DFT results

When CoRh2Pd12 [C2/m, monoclinic] is calculated with r²SCAN+rVV10 (remark: doubtful: it includes the strain energy of another functional's geometry), the energy of mixing from RhPd4 and CoPd4 in the R-3m structure is -17.24 meV/atom.